Simulation summary

[MACE-MPA-0 (machine-learned potential)] YSc4Al2N7 (yttrium scandium aluminum nitride) (Cm), point defect Vac_Sc (q = 0) (site 4 of 4), supercell size: 42 atoms, reference: pure elements: defect formation enthalpy ΔH_f = 7.01 eV
[HSE06@PBE] BiSbTe3, 2D sheet (remark: doubtful): ionisation energy = 5.23 eV
[PBE+D3(BJ)] WNbS2Se2 (P-6m2), point defect Ta_Nb, 1 out of 4: substitutional energy = 0.15 eV
[LDA] Hg2ZnTe3 (mercury zinc telluride) (Imm2), (010) surface, film thickness 6.7 Å: γ_surf = 0.29 J m⁻²
[r2SCAN] ZrGeTe4 (Cmc21), (110) surface, film thickness 7.7 Å: ionisation energy = 4.92 eV
[r2SCAN] PbSnSTe (R3m), (11-20) surface, film thickness 8.8 Å: γ_surf = 0.19 J m⁻²
[LDA] TaWMo3P5 (tantalum tungsten molybdenum phosphide) (P3m1), point defect Se_P (site 5 of 5), doped with 20% selenium: cell length a = 3.235 Å, lattice constant c = 16.16 Å, ⟨d⟩ from the doped site to its 6 NNs = 2.573 Å, per-atom volume change ΔV/V_0 = 2.570 %
[r2SCAN] Ti4CN3 (Cmmm), point defect O_i (q = 0), supercell size: 32 atoms, reference: pure elements: defect formation enthalpy ΔH_f = 1.83 eV
[PBE] PtPdSi (platinum palladium silicide) (C2/m), point defect Au_Pd, 1 out of 8: electronic density of states near the Fermi level (within about 0.4 eV) = 0.321 states/eV per atom
[r2SCAN] MgAg6Zn (P4/mmm), neutral Zn-on-Mg antisite, 32-atom cell: electronic density of states near the Fermi level (within about 0.4 eV) = 0.274 states/eV per atom
[SevenNet-0 (machine-learned potential)] MgSiN2 (P3m1), (11-20) surface, film thickness 6.2 Å: γ_surf = 1.01 J m⁻²
[MACE-MPA-0 (machine-learned potential)] LaFeSi (lanthanum iron silicide) (P4/nmm), (101) surface, film thickness 10.5 Å: γ_surf = 1.14 J m⁻²
[PBE] Ni3Sn2Sb2 (nickel tin antimonide) (C2/m), (001) surface, film thickness 10.4 Å: γ_surf = 0.67 J m⁻²
[PBE] IrPt2PdSi4 (iridium platinum palladium silicide) (Pm): cell length a = 5.560 Å, b-axis length = 3.579 Å, lattice constant c = 6.044 Å
[HSE06@PBE] ordered Hf0.5Zr0.5O2 (Pmmn), (100) surface, film thickness 3.6 Å: conduction band minimum below the vacuum level = 1.77 eV
[PBEsol] CuAl2-type NiTa2 (I4/mcm), point defect Mn_Ni, 1 out of 8: cell length a = 6.141 Å, lattice constant c = 4.849 Å, ⟨d⟩ from the doped site to its 10 NNs = 2.568 Å, per-atom volume change ΔV/V_0 = 0.131 %